Calculated properties

EAM (force field) gives tetragonal Zr-Ta-Fe compound ZrTa₂Fe₃ in P4/mmm (+1.2% biaxial strain in the (001) plane) an energy relative to the unstrained cell of 1.452 meV/atom and a mean in-plane stress, positive in tension of 1.440 GPa.

DFT-r2SCAN predicts that rhombohedral AlB₃As₄ in R3m (+3% uniaxial strain along [1-100]) has an energy relative to the unstrained cell of 9.420 meV/atom and a uniaxial stress, positive in tension of 6.265 GPa.

DFT-r2SCAN gives orthorhombic LaSO in Cmce (-2.4% biaxial strain in the (010) plane) an energy relative to the unstrained cell of 12.58 meV/atom and a mean in-plane stress, positive in tension of -4.347 GPa.

PET-MAD-S 1.6 (machine-learned potential) predicts that orthorhombic Sc₂S₂Te in Immm (+3% biaxial strain in the (001) plane) has an energy relative to the unstrained cell of 19.08 meV/atom and a mean in-plane stress, positive in tension of 3.776 GPa.

PET-OMat-S (machine-learned potential) predicts that Ir7Ni in Fm-3m (-1.5% uniaxial strain along [110]) has an energy relative to the unstrained cell of 4.841 meV/atom and a uniaxial stress, positive in tension of -7.464 GPa.

rev-vdW-DF2 predicts that W4Se5Te3 in P3m1 (+2% biaxial strain in the (0001) plane, other dimensions held) has an energy relative to the unstrained cell of 9.445 meV/atom and a mean in-plane stress, positive in tension of 3.557 GPa.

PET-MAD-S 1.6 (machine-learned potential) gives Mg3Y3RhCuZn in P-62c (+1.12% shear strain between [1-100] and [11-20]) an energy relative to the unstrained cell of 0.245 meV/atom and a shear stress of 0.311 GPa.

rVV10 predicts that triclinic C₄H₂₀B₄Cl₂N₂O₆ in P1̄ (+0.8% uniaxial strain along [010]) has an energy relative to the unstrained cell of 0.080 meV/atom and a uniaxial stress, positive in tension of 0.186 GPa.

PET-OMat-S (machine-learned potential) gives trigonal magnesium lead tin telluride (MgPbSnTe₃) in P3m1 (-3% uniaxial strain along [0001]) an energy relative to the unstrained cell of 3.700 meV/atom and a uniaxial stress, positive in tension of -1.170 GPa.

PET-OMat-S (machine-learned potential) gives orthorhombic Ti-Co-Ir compound Ti₆Co₅Ir in Immm (+1% uniaxial strain along [010]) an energy relative to the unstrained cell of 0.626 meV/atom and a uniaxial stress, positive in tension of 1.458 GPa.

DFT-PBEsol gives keatite (silicon dioxide) (-1.5% uniaxial strain along [001]) an energy relative to the unstrained cell of 0.264 meV/atom and a uniaxial stress, positive in tension of -0.132 GPa.

DFT-PBEsol gives monoclinic Cd₅SSeTe₃ in Cm (+3% biaxial strain in the (001) plane) an energy relative to the unstrained cell of 7.204 meV/atom and a mean in-plane stress, positive in tension of 1.283 GPa.

PET-OMAD-S (machine-learned potential) predicts that orthorhombic lanthanum orthotantalate in Pbca (+1.2% biaxial strain in the (001) plane) (remark: doubtful) has an energy relative to the unstrained cell of 3.023 meV/atom and a mean in-plane stress, positive in tension of 2.959 GPa.

DFT-PBEsol gives hexagonal lanthanum(III) oxide (+2% uniaxial strain along [11-20]) an energy relative to the unstrained cell of 1.768 meV/atom and a uniaxial stress, positive in tension of 1.858 GPa.

DFT-PBEsol gives rhombohedral In₂Ga₅P₆Sb in R3m (+0.75% biaxial strain in the (0001) plane) an energy relative to the unstrained cell of 1.051 meV/atom and a mean in-plane stress, positive in tension of 1.080 GPa.

SevenNet-0+D3(BJ) (machine-learned potential) predicts that triclinic C₄H₂₀Cl₆Ir₂O₆ in P1̄ (-1.6% biaxial strain in the (001) plane) has an energy relative to the unstrained cell of 0.476 meV/atom and a mean in-plane stress, positive in tension of -0.419 GPa.

SevenNet-l3i5 (machine-learned potential) gives Sc4P2SbAsO16 in Immm (-2.4% uniaxial strain along [010]) an energy relative to the unstrained cell of 7.050 meV/atom and a uniaxial stress, positive in tension of -9.188 GPa.

MACE-MPA-0 (machine-learned potential) predicts that monoclinic lithium manganese oxide (Li₇Mn₅O₁₂) in P2/m (-3% biaxial strain in the (100) plane, other dimensions held) has an energy relative to the unstrained cell of 18.24 meV/atom and a mean in-plane stress, positive in tension of -11.34 GPa.

WC gives a 2D sheet of tungsten disulphide (-0.5% biaxial strain in its plane) an energy relative to the unstrained cell of 0.813 meV/atom and a mean in-plane stress, positive in tension of -0.940 N/m.

EAM (force field) predicts that TaPd in P4/nmm (+1.5% biaxial strain in the (001) plane) has an energy relative to the unstrained cell of 2.266 meV/atom and a mean in-plane stress, positive in tension of 1.450 GPa.

DFT-r2SCAN gives In2Ga3As4Sb in I-4m2 (+2% uniaxial strain along [100], other dimensions held) an energy relative to the unstrained cell of 3.431 meV/atom and a uniaxial stress, positive in tension of 2.132 GPa.

HISS predicts that tetragonal Ba-Cu-Sn-Bi compound Ba₂Cu₄Sn₃Bi in P4̄m2 (+2% biaxial strain in the (100) plane) has an energy relative to the unstrained cell of 6.049 meV/atom and a mean in-plane stress, positive in tension of 1.919 GPa.

rev-vdW-DF2 predicts that MoO3 in Cmcm (+1% uniaxial strain along [010], other dimensions held) has an energy relative to the unstrained cell of -0.089 meV/atom and a uniaxial stress, positive in tension of 0.250 GPa.

PBEsol+SOC predicts that monoclinic RbUO₃Cl in P2₁/m (+3% uniaxial strain along [100], other dimensions held) has an energy relative to the unstrained cell of 2.806 meV/atom and a uniaxial stress, positive in tension of 1.392 GPa.

r²SCAN+D3(BJ) gives InSe in C2/m (-1% uniaxial strain along [100]) (remark: doubtful: it relaxed to a cell whose proportions differ from the given one's by over 8%) an energy relative to the unstrained cell of 0.611 meV/atom and a uniaxial stress, positive in tension of -0.739 GPa.

MACE-MPA-0 (machine-learned potential) gives tetragonal potassium barium iridium oxide (K₂BaIrO₄) in I4̄m2 (+2% biaxial strain in the (001) plane) an energy relative to the unstrained cell of 5.819 meV/atom and a mean in-plane stress, positive in tension of 2.467 GPa.

rVV10 gives orthorhombic barium bismuth arsenide (Ba₃BiAs₄) in Immm (+2.25% uniaxial strain along [001], other dimensions held) an energy relative to the unstrained cell of 3.284 meV/atom and a uniaxial stress, positive in tension of 1.337 GPa.

rev-vdW-DF2 gives trigonal Ga₇AlTe₃Se₅ in P3m1 (+1.5% biaxial strain in the (0001) plane) an energy relative to the unstrained cell of 3.314 meV/atom and a mean in-plane stress, positive in tension of 1.321 GPa.

DFT-PBEsol predicts that alpha-Ga₄GeO₈ in C2/m (+3% uniaxial strain along [010], other dimensions held) has an energy relative to the unstrained cell of 10.22 meV/atom and a uniaxial stress, positive in tension of 10.14 GPa.

DFT-PBEsol predicts that tetragonal ordered Ba₀.₇₅Sr₀.₂₅Mg in P4/mmm (+3% uniaxial strain along [001]) (remark: doubtful) has an energy relative to the unstrained cell of 0.413 meV/atom.

PET-OMAD-S (machine-learned potential) predicts that chalcopyrite magnesium silicon nitride (+2.4% biaxial strain in the (001) plane, other dimensions held) has an energy relative to the unstrained cell of 14.38 meV/atom and a mean in-plane stress, positive in tension of 8.578 GPa.

PET-OMAD-S (machine-learned potential) gives monoclinic barium indium antimonide (BaIn₄Sb₂) in C2/m (+0.75% shear strain between [001] and [010]) an energy relative to the unstrained cell of 0.080 meV/atom and a shear stress of 0.121 GPa.